Calculated properties

## baddeleyite-type hafnium oxide, S_{O}-H_{i}, defect charge +1, O site with CN = 3, host d(O–Hf) = 2.04–2.14 Å
r2SCAN results
remark: such values missed their lab check
initial-state O 1s binding-energy shift from the perfect crystal (one atom 0.9 Å from the defect's centre): 1.58 eV
initial-state O 1s binding-energy shift from the perfect crystal (one atom 2.6 Å from the defect's centre): 0.19 eV
initial-state O 1s binding-energy shift from the perfect crystal (one atom 2.8 Å from the defect's centre): 0.44 eV
initial-state O 1s binding-energy shift from the perfect crystal (mean over 2 atoms 3.2 Å from the defect's centre, the lower in value of 2 sorts there): 0.26 eV
initial-state O 1s binding-energy shift from the perfect crystal (one atom 3.2 Å from the defect's centre, the higher in value of 2 sorts there): 0.33 eV
initial-state O 1s binding-energy shift from the perfect crystal (one atom 3.6 Å from the defect's centre): 0.25 eV